| compound | case | method | remark | result |
|---|---|---|---|---|
| HfO₂:(Y,W) in the polar Pca2₁ phase, on 6.25% and 3.12% of cation sites respectively | stress-free, one quasi-random Hf29Y2WO64 cell, uniform polarization reversal with oxygen crossing the cation planes, through Pbcm | HSE06 on r2SCAN+rVV10 geometries | - | calculated band gap Eg (at the transition state) 3.88 eV |
| 6-layer MoS₂ in the AbA/BcB/AbA/BcB/CaC/AbA stacking order | sites lettered from the bottom, anions in capitals | rev-vdW-DF2 | not checked against measurements | calculated band gap Eg 0.89 eV |
| (Mg, Ge)-codoped w-GaN with Mg on 4.17% and Ge on 4.17% of cation sites | stress-free, one quasi-random Ga44Mg2Ge2N48 cell | HSE06 on r2SCAN+rVV10 geometries | this method missed its lab check | calculated band gap Eg (counting any defect levels) 3.18 eV |
| ZrO₂:(Mg,Ta) in the polar Pca2₁ phase, on 6.25% and 12.5% of cation sites respectively | stress-free, one quasi-random Zr26Ta4Mg2O64 cell, lowest unconstrained path found for polarization reversal in 32 formula units | HSE06 on r2SCAN+rVV10 geometries | - | calculated band gap Eg (at the transition state) 5.20 eV |
| tetragonal (P42/nmc) Hf0.5Zr0.5O2 with Gd on 12.5% of the cation sites and F on 6.25% of the anion sites | stress-free, one quasi-random Hf14Zr14Gd4O60F4 cell | LDA | not checked against measurements; 4f levels left out | calculated band gap Eg (counting any defect levels) 4.01 eV |
| zinc blende Al₀.₇₅Sc₀.₂₅N co-doped with 8.33% Ca and 8.33% Hf on the cation sites | stress-free, one quasi-random Al28Sc12Hf4Ca4N48 cell | PBEsol | the same calculation in HSE06 missed its lab check | calculated band gap Eg (counting any defect levels) 1.93 eV |
| bilayer of HfSSe (S-Hf-Se from the bottom) in AbC AcB stacking | sites lettered from the bottom, anions in capitals | optB86b-vdW | not checked against measurements | calculated band gap Eg 0.63 eV |
| lanthanum- and tungsten-doped TiO₂ anatase (2 La and 1 W in place of titanium in 8 formula units) | lowest arrangement found, stress-free, space group P1 | PBEsol | not checked against measurements; the anatase cell is probably only metastable; the anatase cell is partly reconstructed | calculated band gap Eg 2.23 eV |